DFT results

* Ta3Nb2Ge4 (space group P21/c), (100) surface: r²SCAN surface energy γ 1.5 J/m²
* Li2CaGeO4 (lithium calcium germanate) (space group I-42m, no. 121): derived from HSE06, and from the study of self-trapping (r2SCAN, with the carrier's self-interaction removed), with any spin-orbit correction computed separation of the self-trapped hole level from the CBM (any SOC correction included in the gap) 4.08 eV
* Ag8Cd3HfGe4Te12Se4 (space group Cm, no. 8): HSE computed band gap 0.0 eV
* Sr3TeO6 (tristrontium tellurate) (space group P21/c, no. 14): r²SCAN formation enthalpy -2.6 eV per atom
* YPd3S4 (space group Pm-3n, no. 223): r2SCAN+rVV10 bulk modulus K 120 GPa
* GdTaO4 (space group P2/c): HSE computed band gap 5.7 eV
* CdAlSbSe (space group R3m): r2SCAN with spin-orbit coupling valence-band-edge spin splitting calculated with r²SCAN 0.000 meV, VBM k-linear spin-splitting strength (r2SCAN+SOC) 0.01 eV Å, r2SCAN Rashba fraction of the VBM spin texture 0.00 %, CBM spin splitting (r2SCAN) 0.000 meV, linear spin-splitting coefficient at the conduction band minimum (r2SCAN) 0.07 eV Å
* Mn2CoGa (space group Imm2): r²SCAN calculated density 7.56 g cm⁻³, energy above the lowest-energy combination of other phases 40 meV atom⁻¹, cohesive energy (E_coh) 3.74 eV per atom, density of states at the Fermi level 0.29 per eV per atom
* BaPuO3 (barium plutonate) (space group Pnma, no. 62): r²SCAN (remark: the magnetic order is undecided) maximum on-site magnetic moment 3.56 Bohr magnetons, μ_0M_s 0.55 T, energy gain of the FM state over the most stable alternative spin configuration 0.0 meV per magnetic atom
* ordered Mg0.25Hg0.25Zn0.5Se (space group I-42m, no. 121): a search for surface states (r2SCAN+rVV10) (remark: may differ on a face or cut of like energy) computed intrusion of empty surface bands into the bulk gap 0.00 eV, computed in-gap extent of occupied surface states above the bulk VBM 0.10 eV, computed total extent of surface states into the band gap 0.10 eV
* ordered ZnSnSb0.5P1.5 (space group C2, no. 5): r2SCAN+rVV10 calculated density 4.98 g cm⁻³, energy above the lowest-energy combination of other phases 32 meV atom⁻¹, cohesive energy (E_coh) 3.14 eV per atom
* Fe3Co7 (space group C2/m, no. 12): r2SCAN+rVV10 bulk modulus K 208 GPa
* Tb2MgGe2 (space group P4/mbm, no. 127), (210)-oriented surface: r²SCAN work function 4.0 eV
* Mg16HfSn15O48 (space group R3): r2SCANh magnetic moment 0.0 μB per atom
* Lu12Ta3WO28 (space group P1, no. 1): r²SCAN (remark: the magnetic order is undecided) maximum on-site magnetic moment 0.38 Bohr magnetons, μ_0M_s 0.02 T, energy gain of the FM state over the most stable alternative spin configuration 0.0 meV per magnetic atom
* FeCrTeO6 (space group P42nm), neutral Cr vacancy, Cr-rich: r2SCAN+U formation energy 9.8 eV